Simulation summary

According to r2SCAN+rVV10, Sr(111) on N-ended Ta2N(11−21) (ε-Fe2N structure) has a work of separation of 1.65 J/m² and a spacing of 1.72 Å.

According to r2SCAN+rVV10, Sb2Te(0001)/copper dialuminide (110) has a work of separation of 0.743 J/m², a shortest distance across of 2.67 Å and a contact potential of -0.235 eV.

According to r2SCAN+rVV10, arsenic triselenide (010)/indium arsenide (110) has a work of separation of 0.381 J/m², a shortest distance across of 3.01 Å and an interface dipole of -0.218 eV.

According to r2SCAN+rVV10, P-6m2 TaN(10-10) on F-43m ScNiBi(100) (remark: this method failed a lab check: work of separation) has a work of separation of 1.84 J/m².

According to r2SCAN+rVV10, Pnma PbCl2(001) on P21/m In6S7(001) has a work of separation of 0.266 J/m², a shortest distance across of 2.79 Å and an interface dipole of -0.296 eV.

According to r2SCAN+rVV10, bismuth oxyiodide (001)/copper indium diselenide (110) has a work of separation of 0.234 J/m², a shortest distance across of 3.62 Å and an interface dipole of -0.190 eV.

At the r2SCAN+rVV10 level, F-43m AlP(110) on Pm-3m SrTiO3(100), fit 4 shows a work of separation of 1.21 J/m², a shortest distance across of 1.76 Å and an interface dipole of 1.59 eV.

At the r2SCAN+rVV10 level, cobalt monosilicide (111)/Ag3Sn(100) shows a work of separation of 2.40 J/m², a shortest distance across of 2.47 Å and a contact potential of 0.620 eV.

At the r2SCAN+rVV10 level, Sr3P4(110)/orthorhombic cesium lead bromide (010) shows a work of separation of 1.03 J/m², a shortest distance across of 2.86 Å and an interface dipole of -1.48 eV.

According to r2SCAN+rVV10, thulium oxysulfide (0001)/GST(0001) has a work of separation of 0.321 J/m², a shortest distance across of 3.26 Å and an interface dipole of 0.0534 eV.

At the r2SCAN+rVV10 level, bismuth(0001)/α-W(111) shows a work of separation of 2.26 J/m², a shortest distance across of 2.90 Å and a contact potential of -0.243 eV.

At the r2SCAN+rVV10 level, platinum(110)/NbRh3(110), fit 3 shows a work of separation of 6.39 J/m², a shortest distance across of 2.72 Å and a contact potential of 1.41 eV.